Within PBEsol ΔSCF on HSE06 geometries, the mean line of the regular In atoms inside the amorphous InGa3Zn2O8 in a stack of amorphous InGa3Zn2O8 capped with amorphous Al2O3 (remark: one small model of the interface) is found to have an In 3d core-level shift vs. InCl3 gas (solid BE from the a-InGa3Zn2O8 VBM, gas BE from the vacuum level) of -10.08 eV.